With detailed balance with unit sticking on rev-vdW-DF2, we obtain for BH$_{2}$Cl adsorbed on the Mo (111) facet (remark: this method missed its lab check on binding energies; some starts fell apart, so it may be short-lived) a log10(k$_{d}$/s⁻¹) for desorption at 200 °C of -10.1, a log10(k$_{d}$/s⁻¹) for desorption at 300 °C of -5.4 and a log10(k$_{d}$/s⁻¹) for desorption at 400 °C of -2.2.